{"compound": "O2(ads) → 2 O(ads) on acac-covered Ir(111) (3.1 ligands nm⁻²)", "system": "1.61 nm² cell, acac: acetylacetonate", "method": "optB88-vdW//rev-vdW-DF2", "remark": "the same calculation in rev-vdW-DF2 missed its lab check on clean surfaces' barriers; the layer rearranges into a lower form than its reference; an adsorbed state may be short-lived; the layer has a lower arrangement that the search missed; the barrier may be far too high, as the path may not begin at the reactant's lowest pose; counts from the reactant's rearranged layer; the top may be too high, as its layer is in a higher form than the reactant's; the search may have missed a lower arrangement of the layer", "activation energy (Ea) relative to the adsorbed reactant state [eV]": 0.28}
{"compound": "the reaction MoO2Br2* → MoO2Br* + Br* on Mo(110) precovered with 23.2 B per nm²", "system": "1.12 nm² cell", "method": "optB88-vdW//rev-vdW-DF2", "remark": "the same calculation in rev-vdW-DF2 missed its lab check on clean surfaces' barriers", "activation energy (Ea) relative to the adsorbed reactant state [eV]": 0.30, "energy of the activated complex relative to the reactant in the gas phase [eV]": -0.35}
{"compound": "CH3C(CH)(O)O* → CH3C(O)O* + CH* on Ru(10-11)", "method": "rev-vdW-DF2", "remark": "this method missed its lab check", "activation energy (Ea) relative to the adsorbed reactant state [eV]": 0.24}
{"compound": "the reaction Ti(cyclo[CCHCHCHCHCH])* → Ti* + cyclo[CCHCHCHCHCH]* on Si-terminated C49-TiSi2(021) (axes a < c < b)", "method": "optB88-vdW//rev-vdW-DF2", "remark": "the same calculation in rev-vdW-DF2 missed its lab check", "activation energy (Ea) relative to the adsorbed reactant state [eV]": 1.95}